Sc2TiAs3 (I4/mmm) by MVS -> N(E) within ~0.2 eV of E_F 0.408 states/eV per atom